DFT results

According to rev-vdW-DF2//PBE0-D3(BJ), the gas-phase reaction Al(C2H5)Br2 → AlHBr2 + C2H4 (remark: the same calculation in ωB97M-V missed its lab check on main-group barriers) has an activation enthalpy at 298 K (one step) of 133.9 kJ/mol.

According to r2SCAN, N on O's site next to interstitial H in cubic Sc2O3 (Ia-3) (charge 0, C1 symmetry, local vibrational mode: the 2nd highest of 2, a bend or wag of H across its bond to N) has a kinetic energy distribution (KED) fraction for the H atom in the defect of 0.95 and an angle of the mode eigenvector to a ⟨111⟩ axis at the defect's hydrogen atom of 26 °.